Simulation summary

At the DFT (r2SCAN) level, the V20Si4C7P (100) surface (Cmm2, No. 35) shows a specific surface energy of 3.00 J/m².
According to DFT (r2SCAN), Tb2FeCo3 (R-3m, No. 166) has a vF (rms) of 3.63 10⁵ m/s, an a-axis plasma energy ħω_p of 3.31 eV, a ħω_p,b of 3.31 eV and a plasma frequency along the c axis of 3.37 eV.
At the r2SCAN+rVV10 level, RbHgAs (P6_3/mmc, No. 194) shows a ΔEf of -0.45 eV/atom.
At the r2SCAN+D4 level, AuSb4Te7 (P-3m1, No. 164) shows a magnetic moment per atom of 0.00 Bohr magnetons per atom.
According to r2SCAN+rVV10, NiAs-type zirconium monotelluride has a rigidity modulus of 60 GPa and a tensile modulus of 150 GPa.
According to r2SCAN+rVV10, Y4BeBr5 (C2/m) has a rigidity modulus of 21 GPa and a tensile modulus of 52 GPa.
At the DFT (r2SCAN) level, TbNi2Zn9 (I4_1/amd, No. 141) (remark: 4f moments left out) shows a magnetic moment per atom of 0.00 Bohr magnetons per atom.
At the GW (G0W0@r2SCAN) level, BiNb3O9 (P2_1/m, No. 11) (start: r²SCAN) shows a calculated E_gap of 3.58 eV.
According to DFT (r2SCAN), a neutral N monovacancy in ZrTi2N3 (Immm, No. 71) (N-rich) has an E_form of 3.00 eV.
At the r2SCAN+rVV10 level, zirconium monosulfide (P6_3/mmc, No. 194) shows a rigidity modulus of 81 GPa and a tensile modulus of 206 GPa.
According to DFT (r2SCAN), Na in an interstitial position in CaLu2O4 (Pnma, No. 62) (remark: may include the filling of a band) has a binding energy of an extra sodium atom to the host lattice of -4.49 eV and an insertion voltage for a single Na atom of -4.49 V.
According to r2SCAN+D4, W3MoSe8 (P-6m2, No. 187) has a rigidity modulus of 35 GPa and a tensile modulus of 85 GPa.
At the DFT-PBEsol level, L21 ScAu2In shows a ΔEf of -0.67 eV/atom.
According to DFT (r2SCAN), Co2NbSi (Fm-3m, No. 225) has a magnetic moment per atom of 0.73 Bohr magnetons per atom.
According to DFT (r2SCAN), the (0001) surface of Mn5Ge3 (P63/mcm) has a H adsorption energy (r2SCAN) of -0.50 eV, a r²SCAN adsorption energy of OH of -0.74 eV and a r2SCAN adsorption energy of H relative to that of OH of 0.23 eV.
According to DFT (r2SCAN), Gd11Al20SbO48 (F222, No. 22) has an average volume per atom of 11.1 A^3/atom.